| formula | symmetry | method | calculated band-gap energy [eV] |
|---|---|---|---|
| CaRuRhAs2 | No. 119 | GGA-PBEsol | 0.00 |
| LaZnGe | No. 129 | HSE | 0.00 |